When orthorhombic Al₂Te₃ (aluminum telluride) (Imm2, No. 44) is calculated with GGA-PBEsol, the Θ_D (elastic) is 198.7 K.
We ran GGA-PBEsol on monoclinic Cu₂ZnSnO₄ (C2/m, No. 12) and found that its Θ_D (elastic) is 366.5 K.
When rhombohedral Zr₂GeC (R3m, No. 160) is calculated with HISS, the Θ_D (elastic) is 508.9 K.
When orthorhombic Ta₂WZrC₄ (Cmmm, No. 65) is calculated with GGA-PBEsol, the Θ_D (elastic) is 616.5 K.
When tetragonal Ag₂CuAl (P4mm, No. 99) is calculated with GGA-PBEsol, the Θ_D (elastic) is 282.3 K.
We ran GGA-PBEsol on hexagonal CuAg (P6̄m2, No. 187) and found that its Θ_D (elastic) is 283.0 K.
When ScVN2 (R-3m) is calculated with GGA-PBEsol, the Θ_D (elastic) is 926.5 K.
When cubic Mg₂LuAg (F4̄3m, No. 216) is calculated with GGA-PBEsol, the Θ_D (elastic) is 239.1 K.